DFT results

H interstitial in amorphous In-Zn-O (In:Zn = 1:5), N = 150 atoms, sample 5, E$_{F}$ − E$_{CBM}$ = 0, with respect to ½H$_{2}$
functional: r²SCAN
remark: a learned potential made the glass; not checked against measurements; the trap may ionise in a larger cell; includes a lasting rearrangement of the glass
formation energy at the most stable site (charge -1, as a hydroxyl beside two trapped electrons): 0.67 eV

one Nb atom on unsupported monolayer h-BN with a hole formed by removing one N and its three neighbours, its 6 rim atoms each bonded to one H
functional: r2SCAN+rVV10
remark: this method missed its lab check
energy relative to the free atom (at the transition state for passing through): -0.04 eV
energy relative to bulk Nb (at the transition state for passing through): 6.73 eV
energy relative to an adatom on the pristine sheet (at the transition state for passing through): 0.89 eV

a-InGaZnO$_{4}$ (cooling rate 3 K/ps), O atom (neighbours Ga at 1.81 Å (which has 4 O), Ga at 1.84 Å (4 O), Zn at 1.92 Å (4 O)), quenched sample no. 4, free of defects
functional: LAK ΔSCF on r2SCAN geometries
remark: not checked against measurements; a learned potential made the glass
core-level O 1s binding-energy shift (relative to its element's mean in the defect-free film): 0.11 eV

decomposition of surface-bound CHCHCHCO to surface-bound CCHCHCO and hydrogen adatom on Ru(0001)
functional: rev-vdW-DF2
remark: not checked against measurements
reaction energy (each species adsorbed separately): -0.36 eV

amorphous SiO2 with 4.1 OH per nm², H2O adsorbed on a full inhibitor layer of (dimethylamino)trimethylsilane (bound by SiMe3(NMe2) + H* → SiC3H9* + C2H7N; 2.8 per nm²), 1.45 nm² cell
functional: r2SCAN+rVV10
remark: one patch of a glass that a learned potential made; the slab has a lower form
shortest distance from the molecule's O to the surface's H: 1.80 Å
shortest distance from the molecule's H to the surface's O: 1.96 Å
net Bader charge of the adsorbed molecule: 0.01 e

reaction Rh(EtCp)* → Rh(cyclo[C(CHCH3)CHCHCHCH])* + H* on Rh(111) precovered with 3.0 I per nm², 1.01 nm² surface supercell
functional: RPBE//rev-vdW-DF2
remark: this method puts whole depositions too far uphill
reaction energy (each species adsorbed separately): 0.49 eV

cubic Fe (iron) (Im-3m), 1/2⟨111⟩ edge dislocation with an H interstitial, b = 1/2⟨111⟩, line direction ⟨112⟩, slip plane (110), defect spacing of 7.0 Å along the line
functional: RPBE
distance from H to its nearest atom (in the bulk): 1.67 Å
Löwdin charge of H (in the bulk): -0.26 e

H_i close to the Si(111)–SiO$_{2}$ boundary, d = 0.1 Å from interface 2 into a-SiO$_{2}$, bonding: 2 Si (q = +1), 1 Si (q = -1)
functional: TASK
remark: one site in one model; the same calculation in HSE06 missed its lab check
transition level above valence band of Si (+1/-1): 0.66 eV

the gas-phase reaction GeH4 + H2S → GeH3(SH) + H2
functional: r2SCAN-D4//PBE0-D3(BJ)
remark: not checked against measurements
reaction enthalpy at 298 K: -26.7 kJ/mol

removal of H$_{2}$O from gaseous YCl$_{3}$(OH$_{2}$) to leave YCl$_{3}$
functional: ωB97M-V//ωB97X-D3(BJ)
remark: not checked against measurements
bond dissociation energy at 0 K: 1.18 eV

atomic H adsorbed on Si0.5Ge0.5(100)-(2×1), with one Cl on each dimer atom, 0.82 adsorbates per nm²
functional: rev-vdW-DF2//r2SCAN+rVV10
remark: not checked against measurements; one random arrangement of the alloy; a bond of the surface opens
adsorption energy (negative if bound): -1.63 eV
adsorption energy (against half a free H2 molecule): 0.80 eV

Cl/Si(110), reaction AsH3(g) + Cl* → AsH2* + HCl(g) (exchange with a surface group; the two bonds swap partners) at a surface Si atom, 1.25 nm² surface cell
functional: r2SCAN+rVV10
remark: not checked against measurements; includes a rearrangement after desorption; includes the strain of a crowded layer
overall barrier (largest rise from any state to a later one, desorption included): 3.31 eV

a-In-Zn-O (cation ratio In:Zn = 1:1), In atom (with a share of the trapped electrons; neighbours O at 2.05, 2.18 and 2.22 Å; nearest metal In at 2.95 Å; 3.88 Å from the defect) at interstitial H (charge -1; as a hydroxyl; nearest metals In at 2.6 Å, In at 2.6 Å, Zn at 2.7 Å, In at 2.7 Å and In at 2.9 Å)
functional: r²SCAN
remark: not checked against measurements; a learned potential made the glass; it may ionize in a larger cell; metals trap two of the electrons, and in HSE06 such forms are almost never as stable as charge +1; without the cell's charged background, about 0.2 eV higher per unit of positive charge; with the core hole its sign may differ
initial-state In 1s binding-energy shift (relative to its element's mean in the defect-free film): 0.56 eV
initial-state In 1s binding-energy shift (relative to the same atom without the defect): -0.01 eV

a-InGaZnO (In:Ga:Zn = 5:1:6), O atom (bonded to 2 In and 2 Zn; to 2 In and 1 Zn without the defect; 3.43 Å from the defect) at interstitial H (charge -1; as a hydroxyl; nearest metals Zn at 2.1 Å, In at 2.4 Å, Zn at 2.5 Å, Zn at 2.6 Å and Zn at 2.9 Å)
functional: r²SCAN
remark: such values missed their lab check; a learned potential made the glass; the structure isn't a minimum in HSE06; it may ionize in a larger cell; metals trap two of the electrons, and in HSE06 such forms are almost never as stable as charge +1; includes a lasting rearrangement of the glass
quadrupole coupling C_Q of ¹⁷O: -1.83 MHz
field-gradient asymmetry η: 0.46

reaction Mo((CH3)3CN)2(N(CH3)2)(NH)* → Mo((CH3)3CN)2(N(CH3)2)* + NH* on Mo/N-terminated β-Mo2N(001)
functional: rev-vdW-DF2
remark: this method puts whole depositions too far uphill; the program warned about an electronic state
reaction energy (each species adsorbed separately): 0.01 eV

the reaction CH2C(O)CHN(CH2)CH2O* → CH2NCHC(CH2)O* + HCHO* on Cu(111)
functional: optB88-vdW//rev-vdW-DF2
remark: not checked against measurements
reaction energy (each species adsorbed separately): 0.73 eV